ScGe2GaS5 [P3m1] by DFT (LDA) → atomic volume 18.7 Å3/atom
ordered ZnSe0.5Te0.5 [R3m], -1% biaxial strain in the (0001) plane by DFT-PBE → atomic volume 26.2 Å3/atom